When an O atom (of a hydroxyl; neighbours In at 2.24 Å (which has 5 O), In at 2.29 Å (6 O), In at 2.34 Å (6 O); H at 0.974 Å; 0.97 Å from the defect) at interstitial H (charge +1; as a hydroxyl; nearest metals In at 2.6 Å, In at 2.7 Å, In at 2.8 Å, Ga at 3.0 Å and In at 3.2 Å) in In-Ga-Zn oxide (amorphous, 10:1:1 metal atomic ratio) (1 eV broadening, energy scale calibrated to ZnO's measured peak) is calculated with r2SCAN with half a core hole (remark: such values missed their lab check; a learned potential made the glass), the onset of the O K-edge absorption (where the cross-section reaches 0.25 Mb) is 533.74 eV, the centroid of the O K-edge absorption (over 528 to 548 eV) is 539.47 eV, the peak energy of the O K-edge absorption (1st of 2 peaks) is 536.5 eV and the peak energy of the O K-edge absorption (2nd of 2 peaks) is 541.4 eV. We ran rev-vdW-DF2 on the reaction Rh(cod)(Cp)* → Rh(cyclo[CCHCHCHCH])(cod)* + H* on Rh(111) precovered with 5.1 H per nm² (1.57 nm² cell, cod: 1,5-cyclooctadiene) (remark: this method missed its lab check on clean surfaces' barriers; the barrier may be too high, as the path starts above the reactants' lowest state; any barrier to entering the layer is left out) and found that its energy of the transition state relative to the gas-phase reactant is -1.00 eV. When an F atom (bonded to Ir of the surface) of reacted SF4 (split into F3S (on Ir) and F (on Ir)) on pristine Ir(111) (coverage 0.98 per nm²) is calculated with PBEsol ΔSCF on r2SCAN+rVV10 geometries (remark: its lab check passed, but had no case like this; other products may be lower), the core-level F 1s binding energy (from the Fermi level, calibrated to one measured line) is 681.89 eV. When the electron-induced loss of a singly charged hydrogen cation from gas-phase GeH₃ leaving neutral GeH₂ and 2 free electrons is calculated with CCSD(T)//ωB97X-D3(BJ) (remark: not checked against measurements), the thermochemical threshold energy at 0 K is 16.04 eV. We ran r2SCAN meta-GGA on P incorporated on the Zn sublattice in zincite (ZnO) (charge +3, C3v symmetry, atom: the defect's P, with 4 O as neighbours) (remark: further local modes may be missing) and found that its on-site force constant (stiffest axis, with all other atoms held) is 54.7 eV/Å², its on-site force constant (middle axis, with all other atoms held) is 54.4 eV/Å² and its on-site force constant (softest axis, with all other atoms held) is 51.9 eV/Å². We ran ωB97X-D3(BJ) on gaseous ZrF4(NH3)⁻ (doublet, anion of: amminetetrafluorozirconium) (remark: the ion is at best metastable) and found that its zero-point energy is 1.209 eV. When the reaction YI₂(OH)(g) → YI(OH)(g) + I(g) is calculated with ωB97M-V//ωB97X-D3(BJ) (remark: not checked against measurements), the bond dissociation energy at 0 K is 3.89 eV. When the gas-phase DEA reaction TiH₂Cl₂ + e⁻ → TiHCl₂ + H⁻ is calculated with ωB97M-V//ωB97X-D3(BJ) (remark: not checked against measurements), the thermochemical threshold energy at 0 K is 1.36 eV. We ran HSE06 hybrid DFT on S_Se defect in a free-standing GaSe monolayer (remark: such sites, shapes and spins missed their lab check) and found that its net spin moment (charge +1) is 1 μB, its distance from the S atom to its nearest neighbour, Ga (charge +1) is 2.34 Å, its Bader charge of the S atom (charge +1) is -0.91 e, its net spin moment (charge 0) is 0.0 μB, its distance from the S atom to its nearest neighbour, Ga (charge 0) is 2.35 Å and its Bader charge of the S atom (charge 0) is -0.93 e. When gaseous BMe2(NH2)⁺ (doublet, cation of: aminodimethylborane) is calculated with ωB97X-D3(BJ), the Hirshfeld charge on the B atom is 0.30 e, the Hirshfeld charge on each methyl ligand is 0.11 e, the Hirshfeld charge on the amido ligand is 0.48 e, the Hirshfeld spin population on the B atom is 0.06, the Hirshfeld spin population on each methyl ligand is 0.1 and the Hirshfeld spin population on the amido ligand is 0.73. We ran LAK + defect scattering theory on Re on Al's site in CuAl2 (I4/mcm) (remark: not checked against measurements) and found that its residual resistivity in the dilute limit (averaged over directions) is 20.4 μΩ cm per at.%. We ran RPBE//rev-vdW-DF2 on the reaction NH2* + O* → NH* + OH* on Si-terminated NbSi2(10-12) (remark: the surface itself rearranges; the barrier may be too low, as DFT didn't follow the whole path) and found that its activation barrier from the separately adsorbed reactants is 1.18 eV. We ran HSE06 hybrid DFT on H interstitial defect in amorphous InGaZnO₄, cooling rate = 270 K/ps (168-atom sample no. 3, Fermi level at the conduction band minimum, against ½H2) (remark: a learned potential made the glass; the activation energy is too high, to judge by measurements) and found that its lowest formation energy plus long-range migration barrier (charge +1) is 0.20 eV. When the removal of one surface atom as GaBr3(g) on hydroxylated β-Ga₂O₃(010) (starting terminal/bridging OH = 5.8/5.8 nm⁻²) with Br substituting for OH at a coverage of 11.6 Br nm⁻² (1.37 nm² cell) is calculated with HSE06//r2SCAN+rVV10 (remark: not checked against measurements; a rebuilt layer, which a real surface needn't reach; an upper bound), the removal energy (at the easiest site found, with any ligands taken from the surface) is 0.25 eV. We ran RPBE//rev-vdW-DF2 on adsorbed 1,3-C6H8 (cyclohexadiene) on Mo(110) (chd: 1,3-cyclohexadiene) (remark: the same calculation in rev-vdW-DF2 missed its lab check) and found that its adsorption energy (negative if bound) is -1.00 eV and its formation energy (against CH4(g) and H2(g)) is 6.26 eV. We ran PBEsol + Landauer transport on the fcc Cu(111) – a-TaN – fcc Cu(111) junction, a-TaN melt-quenched and about 5 Å thick (the lowest in energy of 3 small samples, listed from the bottom up, close-packed rows parallel, the two leads aligned) (remark: the same calculation in r2SCAN missed its lab check on sharp joins of pure metals; a learned potential made the glass; the film has reacted with the leads) and found that its specific resistance is 1.98 fΩ m², its mean electron reflection probability is 68.8 % and its Landauer conductance per area is 0.3477 ×10¹⁵ S/m². We ran DFT-LDA on polar orthorhombic (Pca21) Hf0.25Zr0.75O2 with uncompensated vacancies on 3.12% of the O sites (stress-free, one quasi-random Zr24Hf8O62 cell, single domain, axis 1 the long one and 3 along the polarization as counted from fluorite) (remark: not checked against measurements) and found that its piezoelectric constant d33 is -5.2 pm/V, its piezoelectric constant d31 is -0.2 pm/V, its piezoelectric constant d32 is -2.3 pm/V, its piezoelectric constant d15 is -1.9 pm/V, its piezoelectric constant d24 is 8.5 pm/V and its piezoelectric constant d33,f of a clamped film (along c) is -6.17 pm/V. We ran r2SCAN ΔSCF on an O atom (neighbours Zn at 1.93 Å (which has 4 O), In at 2.07 Å (5 O), In at 2.12 Å (5 O)) in In-Ga-Zn oxide (amorphous, 5:1:6 metal atomic ratio) (defect-free, quenched sample 4) (remark: not checked against measurements; a learned potential made the glass) and found that its core-level O 1s binding-energy shift (relative to its element's mean in the defect-free film) is -0.14 eV. We ran ωB97X-D3(BJ) on an intermediate of the gas-phase ligand exchange Ti(CH3CH(CH3)O)4 + AlH3 → TiH(CH3CH(CH3)O)3 + AlH2(CH3CH(CH3)O) (singlet, with both the old and the new bonds) and found that its Al-O distance (bond that the reaction forms) is 1.84 Å and its Al-O Mayer bond order (bond that the reaction forms) is 0.62. When In₂O₃ (Ia-3) doped on In sites at an atomic ratio Ta/(Ta + In) = 6.25% (1.9×10²¹ cm⁻³) (periodic array of neutral dopants, site beside 6 O, at the undoped r2SCAN lattice, site symmetry 2, no spin-orbit coupling) is calculated with HSE06 on r2SCAN geometries (remark: not checked against measurements; another form is close in energy, and other methods may prefer it; the band is ill-defined at some k-points), the Fermi level above the conduction band edge is 2.195 eV. When the gas-phase DEA reaction GeO₂ + e⁻ → GeO + O⁻ is calculated with r2SCAN-D4//ωB97X-D3(BJ) (remark: not checked against measurements), the thermochemical threshold energy at 0 K is 1.66 eV. We ran ωB97M-V//r2SCAN+rVV10 on NF3 adsorbed on amorphous SiO2 with 4.1 OH per nm² (coverage 0.69 per nm², intact) (remark: the same calculation in r2SCAN+rVV10 missed its lab check; one small patch, and a learned potential made the glass; the surface is metastable, as it has a lower form; at best metastable, as a reacted form is lower in r2SCAN+rVV10) and found that its adsorption energy (negative if bound) is -0.36 eV. We ran PBE0-D3(BJ)//ωB97X-D3(BJ) on the gas-phase dissociative electron attachment e⁻ + WO2Br2 → WO2Br⁻ + Br (remark: not checked against measurements) and found that its thermochemical threshold energy at 0 K is 1.56 eV. We ran LDA on r2SCAN+rVV10 geometries on a capacitor at V = 0 (film: wurtzite Al₀.₆₇Sc₀.₃₃N (0001), both electrodes: TaN (111) with N termination) (8 cation planes thick, ordered alloy with zigzag chains of the rarer cation, rock-salt TaN strained to fit the film, abrupt single-domain model) (remark: not checked against measurements; the electrode is strained by up to 5.4%; an electrode reconstructed) and found that its out-of-plane electric field in the film (negative if it opposes the polarization) is -0.4 MV/cm.